Calculated properties

Formula & Space group & Case & Theory & Result \\
\hline
MgBeGe$_{2}$P$_{4}$ & I$\bar{4}$ & -2% biaxial strain in the (110) plane & HSE06 & softest optical mode frequency at q = 0 (negative if unstable) 119.7 cm-1 \\
Co$_{2}$Cd$_{2}$Ge & P$\bar{3}$m1 & - & SevenNet-0 (machine-learned potential) & softest optical mode frequency at q = 0 (negative if unstable) 84.65 cm-1 \\
SrScAgTe3 & Cmcm & - & evGW@r2SCAN & calculated band-gap energy 1.87 eV \\
Al$_{3}$BP$_{3}$Sb & P3m1 & - & N12 & E$_{form}$ -0.04 eV/atom \\